First-principles data

## one Cl atom replacing one O atom in amorphous In-Ga-Zn oxide (In:Ga:Zn atomic ratio 1:3:6), fourfold oxygen site, Zn–O bonds of 1.93, 1.98, 2.00 and 2.11 Å before substitution, εF at the CBM, ½Cl2 and ½O2 as references
HSE06 (relaxed in HSE06) results
remark: a learned potential made the glass; not checked against measurements; one site in one model
E_form, charge state +1: 1.30 eV
E_form, charge state -1: 3.17 eV

## amorphous In-Zn oxide (In:Zn = 1:5), Zn atom (neighbours O at 1.91, 1.92 and 1.94 Å; nearest metal Zn at 2.99 Å; 2.37 Å from the defect) at an O vacancy (charge +2; the missing O was bonded to 4 Zn; nearest metals Zn at 2.0 Å, Zn at 2.4 Å, Zn at 2.4 Å, Zn at 2.5 Å and Zn at 3.2 Å)
r2SCAN ΔSCF results
remark: not checked against measurements; a learned potential made the glass; includes a lasting rearrangement of the glass; without the cell's charged background, about 0.2 eV higher per unit of positive charge
ΔEB(Zn 2p) with respect to the pristine-film Zn average: 0.84 eV

## free-standing (0001) film of 8 cation layers cut from layered hexagonal (P63/mmc) GaN, Miller indices referred to a 3.3 × 3.3 × 4.7 Å cell, clean surface
r2SCAN on r2SCAN+rVV10 geometries results
remark: not checked against measurements
γ_surf (mean of both faces): 0.41 J/m²
excess energy over wurtzite bulk (P63mc): 558.7 meV per cation
energy of the crystal that it was cut from relative to the bulk wurtzite (P63mc) phase: 498.2 meV per cation
unsigned vacuum potential jump ΔV_vac between opposite faces: 0.00 eV

## AlRu (Pm-3m), W_Ru center
LAK + defect scattering theory results
remark: not checked against measurements
specific residual resistivity (dilute limit): 6.18 μΩ cm per at.%

## clean TiN(100), reaction RuO4 → RuO3* + O* at a full inhibitor layer of pyrrole (bound by pyrrole → C4H4N* + ½ H2; 3.9 per nm²), less one molecule per cell,, A = 1.78 nm² per cell
rev-vdW-DF2//r2SCAN+rVV10 results
remark: not checked against measurements; an unconfirmed saddle; the inhibitors move aside, over an unknown barrier
ETS relative to the separated reactants: -4.45 eV
TS energy on the inhibited surface relative to that on the uninhibited surface, each at its best site: 1.17 eV

## a-Ga-Zn-O (cation ratio Ga:Zn = 1:1), Ga atom (bonded to 4 O; 3.68 Å from the defect) at an O vacancy holding two H (charge 0; as two H on metals; the missing O was bonded to 2 Ga and 1 Zn; nearest metals Ga at 1.8 Å, Zn at 1.9 Å, Ga at 2.2 Å, Zn at 3.2 Å and Ga at 3.2 Å)
r²SCAN results
remark: such values missed their lab check; a learned potential made the glass
⁷¹Ga quadrupolar coupling constant C_Q: 17.8 MHz
ηQ: 0.66

## anatase TiO2 co-doped with 1 Sc substituting for Ti and 1 interstitial H per 16 formula units, most stable configuration found, fully relaxed, Pm symmetry, ideal anatase axes, a ≤ b
PBEsol results
remark: the same calculation in r2SCAN+rVV10 missed its lab check
wavenumber of the soft transverse optical phonon polarised along a: 246 cm⁻¹
soft-mode frequency along the b axis: 234 cm⁻¹
soft-mode frequency along the c axis: 312 cm⁻¹
soft-mode dielectric strength normalised to the sum over all polar phonons (E ∥ a): 0.33
relative contribution of the soft mode to the lattice dielectric constant along b: 0.44
soft-mode fraction of the ionic dielectric constant along c: 0.28

## amorphous Al2O3 with 7.2 OH/nm², band of the antisymmetric C-H stretch of CH3 bonded to Si (6 modes per cell) at the reacting site after the step O-H* + SiMe3(NMe2) → O-SiMe3* + HNMe2, in-plane cell area of 1.1 nm²
r2SCAN+rVV10 results
remark: not checked against measurements; one small patch, and a learned potential made the glass; the product may have lower forms
IR band intensity per simulation cell (electric field along the surface normal): 27 km/mol